DFT results

Calculations on RbKAgBr$_{3}$ in P2$_{1}$/m, monoclinic with r²SCAN+rVV10 yield an electrons per atom (filled shells, Rb 4p) of 6.0, a band centre from the valence band top (filled shells, Rb 4p) of -9.24 eV, an electrons per atom (filled shells, K 3p) of 6.0, a band centre from the valence band top (filled shells, K 3p) of -11.69 eV, an electrons per atom (filled shells, Ag 4d) of 9.9 and a band centre from the valence band top (filled shells, Ag 4d) of -2.21 eV.
Calculations on Zr4Co4Ge7 in I4/mmm with r2SCAN meta-GGA yield a volume of 15.1 Å³ per atom.
Calculations on RbSrIrH$_{6}$ in F-43m, cubic with HSE06 hybrid DFT yield a calculated band gap of 4.45 eV.
With r²SCAN+rVV10, we obtain for Rb4OTe in Cmcm a calculated band gap of 1.41 eV.
With r²SCAN shifted to the HSE06 gap, we obtain for Ba2IrO4 in P4/mmm a refractive index at 589 nm (across c) of 2.28 and a refractive index at 589 nm (along c) of 2.08.
Calculations on Ba$_{6}$GaBr$_{5}$ in C2/m, monoclinic with r²SCAN+rVV10 yield a colour CIELAB (L*) of 60, a colour CIELAB (a*) of 3, a colour CIELAB (b*) of 23 and a colour CIELAB (C*) of 23.
Calculations on Sc$_{4}$MgAu$_{5}$ in P4/mmm, tetragonal with r2SCAN meta-GGA yield an elastic constant (C11) of 141 GPa, an elastic constant (C12) of 89.9 GPa, an elastic constant (C13) of 89.1 GPa, an elastic constant (C33) of 144 GPa, an elastic constant (C44) of 51.9 GPa and an elastic constant (C66) of 55.0 GPa.
Calculations on PdTlRbBr4 in Pmmm, #47 with HSE06 hybrid DFT yield a calculated least direct gap of 2.20 eV, a calculated band gap with spin-orbit coupling of 2.12 eV and a calculated least direct gap with spin-orbit coupling of 2.18 eV.
With r2SCAN meta-GGA, we obtain for SrGaOsO5 in C2/c an electron mass (along c) of 0.64 m_e, an electron mass (normal to the bc plane) of 9.1 m_e and an electron mass (along b) of 12 m_e.
With r2SCAN meta-GGA, we obtain for Heusler ScCu$_{2}$In in Fm-3m, cubic a colour CIELAB (L*) of 73, a colour CIELAB (a*) of 5, a colour CIELAB (b*) of 13 and a colour CIELAB (C*) of 14.
With r²SCAN+U, we obtain for Rb$_{2}$CrCl$_{5}$·H$_{2}$O in Pnma, orthorhombic a mean Bader charge (Rb) of 0.88 e, a mean Bader charge (Cr) of 1.72 e, a mean Bader charge (O) of -1.23 e, a mean Bader charge (H) of 0.63 e and a mean Bader charge (Cl) of -0.70 e.
With r2SCAN meta-GGA, we obtain for La$_{3}$Pd$_{3}$Zn$_{8}$ in Immm, orthorhombic an electrons per atom (filled shells, Zn 3d) of 10 and a band centre from the Fermi level (filled shells, Zn 3d) of -7.41 eV.
Calculations on MgZnSe$_{2}$ in Pmn2$_{1}$, orthorhombic with r²SCAN+rVV10 yield an elastic constant (C11) of 88.8 GPa, an elastic constant (C12) of 46.1 GPa, an elastic constant (C13) of 37.1 GPa, an elastic constant (C22) of 90.6 GPa, an elastic constant (C23) of 40.3 GPa and an elastic constant (C33) of 97.6 GPa.
Calculations on (ClO2)BF4 in Cc with r²SCAN + SOC yield a valence spin splitting of 0.00 meV and a conduction spin splitting of 0.00 meV.
With r2SCAN meta-GGA, we obtain for Y$_{3}$RuCu in Pmmn, orthorhombic a permittivity at 633 nm (ε1) of -0.26 and a permittivity at 633 nm (ε2) of 19.
With r²SCAN+rVV10, we obtain for RbLaSiTe4 in P21/m a nearest neighbours (Si–Te) of 2.49 Å, a nearest neighbours (La–Te) of 3.25 Å and a nearest neighbours (Rb–Te) of 3.64 Å.